At the r²SCAN level, Pr4Mn8GeSi3C4 (space group Pmm2, orthorhombic) (species: O2) shows an exothermicity of the O2 uptake reaction of 10.62 eV per molecule and an O2 mass uptake (step 1) of 1.3 %.

According to r²SCAN, cubic SrRuO3 (space group Pm-3m, cubic) (remark: the crystal is unstable) has an exothermicity of the O2 uptake reaction of 2.98 eV per molecule.

According to r²SCAN, SbAsS3 (space group P21/c) (remark: the crystal is unstable) has an exothermicity of the O2 uptake reaction of 3.85 eV per molecule.

According to r²SCAN+rVV10, thallium gallium selenide (TlGaSe2) (space group I-4m2, tetragonal) (remark: the crystal is unstable) has an exothermicity of the O2 uptake reaction of 4.79 eV per molecule.

According to r²SCAN+rVV10, copper selenide (Cu2Se) (space group P4212, tetragonal) (remark: the crystal is unstable) has an exothermicity of the O2 uptake reaction of 3.92 eV per molecule.

According to r²SCAN, lead indium sulfide (PbIn2S4) (space group Cmcm, orthorhombic) (remark: the crystal is unstable) has an exothermicity of the O2 uptake reaction of 4.16 eV per molecule.

At the HSEsol level, K2ZnSb2Te5 (space group Pnma, orthorhombic) shows an exothermicity of the O2 uptake reaction of 4.17 eV per molecule.